Computed values

Formula & Symmetry & Case & Theory & Remark & Result \\
\hline
CoPt3Ge4 (cobalt platinum germanide) & Pm, No. 6 & +0.8% biaxial strain in the (010) plane & GGA-PBE & - & V/N 16 Å³/atom \\
TlIn3N4 (thallium indium nitride) & P3m1, No. 156 & - & SevenNet-0 (machine-learned potential) & - & elastic modulus C44 37.27 GPa \\
In2ClI & Amm2 & - & rev-vdW-DF2 & - & CBM effective mass 0.26 m0 \\
AgSbOTe & P3m1, No. 156 & at 6 GPa & revPBE+D3(BJ) & doubtful & density of states N(E) averaged over approximately EF ± 0.4 eV 0.407 states/eV per atom \\
YGa3Al2N6 (yttrium gallium aluminum nitride) & Cm, No. 8 & - & rev-vdW-DF2 & - & CBM effective mass 0.21 m0 \\
ordered Sn0.75Si0.25S2 & Pmmm, No. 47 & - & r2SCAN meta-GGA & - & density of states N(E) averaged over approximately EF ± 0.4 eV 0.104 states/eV per atom \\
ordered Sn0.4375Si0.5625 & R3m, No. 160 & - & SevenNet-l3i5 (machine-learned potential) & - & formation energy from the elements 0.2 eV atom⁻¹ \\
intermetallic ZrCoBi & F-43m, No. 216 & - & DFT-LDA & - & directional harmonic mean hole mass ⟨1/mh*⟩⁻¹ 1.159 m0 \\
BaLa2TiO6 & R32 & - & GGA-PBE & - & a-axis length 6.206 angstrom; c-axis lattice parameter 16.38 angstrom; mass density 5.096 g/cm3; mean distance to the closest neighbouring atom 2.113 angstrom \\
Ba2ScTaO6 (barium scandium tantalum oxide) & P4/mmm, No. 123 & - & DFT-LDA & - & V/N 13 Å³/atom \\
ZrNbSi2 (zirconium niobium silicide) & Pmc2_1, No. 26 & - & PET-OMat-S (machine-learned potential) & - & V/N 17 Å³/atom \\
ZrSi5C6 & P31m, No. 157 & - & GFN1-xTB (tight binding) & - & elastic modulus C33 360.2 GPa; elastic modulus C44 71.67 GPa; isotropic Poisson ratio (VRH) 0.298; longitudinal wave velocity of the polycrystalline aggregate 9.271 km/s; aggregate shear-wave velocity VS 4.969 km/s; Debye temperature ΘD from the average sound velocity 721.7 K \\